Formula  Symmetry  System  Method  Result
Hf3GeSi5  Cmcm, no. 63  (011) surface  DFT (r2SCAN)  surface energy 1.41 J/m2
Sn16HTe16  I4mm, no. 107  nonmagnetic calculation  DFT (r2SCAN)  V/N 31.9 Å³ per atom